Na2HgTe2 in No. 139 by GGA-PBEsol -> V/N 35.8 Å³ per atom
TaNb2S6H3 in No. 8 by r2SCAN+D3(BJ) -> mean bond length between the S site and its 6 nearest neighbours 2.517 Å
KSbO2 in No. 15 by HSE -> density 4.095 g/cc, average distance from each atom to its closest neighbor 2.138 Å, lattice parameter a 7.905 Å, b-axis length 8.674 Å, lattice parameter c 5.581 Å, interaxial angle β in the conventional cell 125.2 degrees
Al3Ge in No. 221 by DFT-LDA -> wavenumber of the lowest-lying optical phonon at the Brillouin zone centre (negative if imaginary) 63.74 cm-1
V2Ni3 in No. 139 by BEEF-vdW (remark: without LO-TO splitting) -> highest phonon wavenumber at q = 0 (without LO–TO splitting) 285 cm-1
Zr2TiCu in No. 123 by GGA-PBEsol -> C13 102.2 GPa, C33 153.6 GPa, C44 67.83 GPa, Voigt-Reuss-Hill Poisson ratio ν_VRH 0.324, isotropic aggregate V_P 5.164 km s⁻¹, polycrystalline shear wave velocity 2.634 km s⁻¹
InGaPSb in No. 25 by DFT-LDA -> V/N 26.2 Å³ per atom
InSnF5 in No. 71, (001) plane strained biaxially by +1.5% by SevenNet-0 (machine-learned potential) -> V/N 21.5 Å³ per atom
Cd2MgSTe2 in No. 156 by GGA-PBEsol -> hole effective mass (harmonic mean over directions) 0.227 m_0, Voigt–Reuss–Hill shear modulus 13.52 GPa, Hill Young's modulus E_H 36.76 GPa, C11 65.47 GPa, C12 32.88 GPa
Cs2PbClI2Br3 in No. 42 by BLYP (remark: doubtful: it includes the strain energy of another functional's geometry) -> excess enthalpy over a mechanical mixture of I4mm Cs2PbClBr5 and I4mm Cs2PbClI5 0.139 meV/atom
Rh2ZnGa in No. 123 by DFT-LDA -> formation energy per atom -0.62 eV/atom
Ba5Mg in P-62m by GGA-PBEsol -> V/N 49.1 Å³ per atom